Computed values

Formula  Functional  Remark  Energy per atom referenced to the P212121 structure [meV per atom]
alpha-quartz SiO2  r²SCAN  doubtful: it includes the strain energy of another functional's geometry  -6.96
rutile-type TeO2  SCAN  doubtful: it includes the strain energy of another functional's geometry  271.6